{"compound": "wurtz-stannite Ag2CdGeS4", "method": "r2SCAN's bands fitted to HSE06's (with spin-orbit coupling)", "band-gap energy of the bands employed, from HSE06 with spin-orbit coupling (SOC) [eV]": 1.77}